Calculated properties

Compound & Case & Method & Remark & Greatest depth of the He (below the host's highest atom, negative above it) [Å] & Closest approach of the projectile to any W atom [Å] & Greatest recoil energy of any of the slab's W atoms [eV] \\
\hline
bare W(100) & one impact of a neutral 8 eV He atom, incident along the normal, on a line that passes 0.70 Å from W at the top and 1.64 Å from W 1.5 Å below the top, slab at 0 K & r²SCAN molecular dynamics & one trajectory, not a mean & -0.98 & 1.29 & 0.34 \\